Simulation summary

According to DFT (r2SCAN), CuSiAsS [R3m, #160] has a formation energy of -0.37 eV per atom.
According to PET-OMat-S (machine-learned potential), Fe₂Co₂Ni intermetallic [I4mm, #107] has a formation energy of 0.02 eV per atom.
According to SevenNet-0 (machine-learned potential), the barium titanium oxide BaTiO₃ [C2/m, #12] has a formation energy of -3.09 eV per atom. Experimentally, BaTiO3 (P4mm) has a formation enthalpy of -1659.8 kJ/mol (298 K).
At the hybrid DFT (HSE06) level, Ru2Ni [Cmcm] (remark: doubtful: it includes the strain energy of another functional's geometry) shows a formation energy of 0.16 eV per atom.
At the hybrid DFT (HSE06) level, LiPdH [P4/mmm] (remark: doubtful: it includes the strain energy of another functional's geometry) shows a formation energy of -0.50 eV per atom.
According to MACE-MPA-0 (machine-learned potential), the rubidium arsenide Rb₃As₂ [C2/c, #15] has a formation energy of -0.37 eV per atom.
According to r²SCAN+SOC, the gold gallium selenide AuGaSe₂ [P4₂/m, #84] (remark: doubtful: it includes the strain energy of another functional's geometry) has a formation energy of -0.42 eV per atom.
At the r²SCAN+SOC level, Ta₃Cu₂Al₃ intermetallic [P3m1, #156] (remark: doubtful: it includes the strain energy of another functional's geometry) shows a formation energy of -0.03 eV per atom.
At the SevenNet-l3i5 (machine-learned potential) level, the yttrium ruthenium oxide YRuO₄ [P2₁/c, #14] shows a formation energy of -2.02 eV per atom.
At the DFT (r2SCAN) level, Ba5Ta2Nb2O15 [P3m1] shows a formation energy of -3.31 eV per atom.
According to GAM, ZnSnPAs [I2₁2₁2₁, #24] has a formation energy of -0.07 eV per atom.
At the r²SCAN+SOC level, Ta2Mo2CN [P-3m1] shows a formation energy of -0.43 eV per atom.
According to SCAN, Hf2NiSi2 [P4/mbm] (remark: doubtful: it includes the strain energy of another functional's geometry) has a formation energy of -0.77 eV per atom.
According to DFT (PBEsol), Sc₂MoGa₅ intermetallic [I4mm, #107] has a formation energy of -0.45 eV per atom.
According to hybrid DFT (HSE06), Rb2PdCl3I [Amm2] has a formation energy of -1.47 eV per atom.
At the DFT-LDA level, RbHg intermetallic [P1̄, #2] (remark: doubtful: it includes the strain energy of another functional's geometry) shows a formation energy of -0.22 eV per atom.
At the DFT-LDA level, the scandium copper telluride Sc₆CuTe₂ [P6̄2m, #189] (remark: doubtful: it includes the strain energy of another functional's geometry) shows a formation energy of -0.67 eV per atom.
At the AM05 level, Ga2GeS [I-42d] shows a formation energy of -0.27 eV per atom.
At the DFT (r2SCAN) level, Ru₂Co₅Ni₃ intermetallic [P3m1, #156] (remark: doubtful) shows a formation energy of 0.11 eV per atom.
According to DFT (PBEsol), Sc2AlN3 [C2/m] has a formation energy of -1.75 eV per atom.
According to SevenNet-0 (machine-learned potential), HfZrS₂Te₂ [C2/m, #12] (remark: doubtful: it includes the strain energy of another functional's geometry) has a formation energy of -1.17 eV per atom.
According to PET-OMAD-S (machine-learned potential), ordered Hf₀.₅Zr₁.₅C [P3̄m1, #164] has a formation energy of -0.69 eV per atom.
According to r²SCAN+rVV10+SOC, Ba₂MgSn₆ intermetallic [P3̄m1, #164] (remark: doubtful: it includes the strain energy of another functional's geometry) has a formation energy of -0.52 eV per atom.
At the PET-MAD-S 1.6 (machine-learned potential) level, Mg₃PdGa intermetallic [Pmmn, #59] shows a formation energy of -0.40 eV per atom.
At the hybrid DFT (HSE06) level, Ag₂SiSeTe₂ [Cmc2₁, #36] shows a formation energy of -0.21 eV per atom.
At the PET-OMat-S (machine-learned potential) level, ZrMnPt2 [I-4m2] shows a formation energy of -0.77 eV per atom.
According to r²SCAN+D4, RbK2Bi [P-6m2] has a formation energy of -0.48 eV per atom.
According to PET-MAD-S 1.6 (machine-learned potential), the tin selenide SnSe [P2₁/m, #11] (remark: doubtful: it includes the strain energy of another functional's geometry) has a formation energy of -0.44 eV per atom. In experiments on SnSe (Pnma), the formation enthalpy is -88.7 kJ/mol (298.15 K).
At the hybrid DFT (HSE06) level, LaY3Ni4O10 [Pm] shows a formation energy of -2.56 eV per atom.
At the DFT (r2SCAN) level, the potassium palladium telluride K₂PdTe₂ [Immm, #71] shows a formation energy of -0.95 eV per atom.
According to hybrid DFT (HSE06), Sc₃PtNi₂ intermetallic [P4/mmm, #123] (remark: doubtful: it includes the strain energy of another functional's geometry) has a formation energy of -0.80 eV per atom.
At the DFT (r2SCAN) level, PtHg intermetallic [P4/mmm, #123] shows a formation energy of -0.01 eV per atom.